First-principles data

| crystal | space group | method | result |
|---|---|---|---|
| La$_{12}$RhIr$_6$ | R$\bar{3}$ | r2SCAN meta-GGA | minimum La–Ir interatomic distance 2.80 Å; minimum La–Rh interatomic distance 2.84 Å |
| BaV(PO4)2 | P-1 | r2SCAN+U | minimum P–O interatomic distance 1.51 Å; minimum V–O interatomic distance 1.85 Å; minimum Ba–O interatomic distance 2.87 Å |
| Na$_4$AgAt$_5$ | R$\bar{3}$m | r2SCAN+rVV10 | minimum Ag–At interatomic distance 3.15 Å; minimum Na–At interatomic distance 3.27 Å |
| Mn2Co | I4/mmm | r2SCAN meta-GGA | minimum Mn–Co interatomic distance 2.51 Å |
| Cu$_7$Ag | P$\bar{1}$ | r2SCAN meta-GGA | d$_{NN}$(Cu–Cu) 2.50 Å; minimum Cu–Ag interatomic distance 2.60 Å |
| CuZnSe$_2$ | Cm | r2SCAN meta-GGA | minimum Cu–Se interatomic distance 2.36 Å; minimum Zn–Se interatomic distance 2.43 Å |
| Sr$_2$Rh$_4$Sn$_3$Sb | P$\bar{4}$m2 | r2SCAN meta-GGA | minimum Rh–Sn interatomic distance 2.64 Å; minimum Rh–Sb interatomic distance 2.65 Å; minimum Sr–Rh interatomic distance 3.47 Å |
| MnNbTe$_4$ | P2/m | r2SCAN+rVV10 | minimum Mn–Te interatomic distance 2.71 Å; minimum Nb–Te interatomic distance 2.80 Å |
| Ba$_2$PtS$_3$ | Immm | r2SCAN+rVV10 | minimum Pt–S interatomic distance 2.36 Å; minimum Ba–S interatomic distance 3.12 Å |
| CaRh$_4$Ga$_2$Si | R$\bar{3}$m | r2SCAN meta-GGA | minimum Rh–Si interatomic distance 2.30 Å; minimum Rh–Ga interatomic distance 2.49 Å; minimum Ca–Rh interatomic distance 2.94 Å |
| CaPaNb$_2$O$_8$ | I$\bar{4}$ | r2SCAN meta-GGA | minimum Nb–O interatomic distance 1.87 Å; minimum Pa–O interatomic distance 2.36 Å; minimum Ca–O interatomic distance 2.42 Å |
| C$_{17}$H$_{19}$MnO$_2$ | P$\bar{1}$ | r2SCAN+rVV10 | minimum H–C interatomic distance 1.08 Å; minimum C–O interatomic distance 1.16 Å; d$_{NN}$(C–C) 1.42 Å; minimum Mn–C interatomic distance 1.75 Å |